Simulation summary

[HSE06 on r2SCAN geometries] cubic Si [#227], Cu_i at the core of the undissociated screw dislocation, Burgers vector 1/2⟨110⟩, line along ⟨110⟩, core structure: glide set, reconstructed with a double period, one defect per 15.4 Å of line (remark: the same calculation in r2SCAN missed its lab check; the clean core has a lower form, which was corrected for): segregation energy to the dislocation for charge state +1, sign chosen so that positive means attraction = 0.55 eV, segregation energy to the dislocation for charge state 0, sign chosen so that positive means attraction = 0.83 eV
[HSE06 on r2SCAN geometries] hexagonal SiC [#186], boron on the carbon sublattice at the C core of a basal 30° Shockley partial, 4H polytype, Burgers vector 1/3⟨1-100⟩, line along ⟨11-20⟩, glide plane (0001), core structure: glide set, with its core atoms paired along the line, one defect per 12.3 Å of line (remark: the same calculation in r2SCAN missed its lab check in Si): defect–dislocation binding energy at E_F = E_V + 0.46 eV, positive for attraction = 1.89 eV, defect–dislocation binding energy at E_F = E_V + 2.39 eV, positive for attraction = 0.88 eV